Calculated properties

SrPbHfTiO6 (Pmmm) by DFT (PBE) (remark: doubtful: the cell and its end members may not have kept one structure) → energy of mixing from Sr2HfTiO6 and Pb2HfTiO6 in the P4/mmm structure -0.908 meV/atom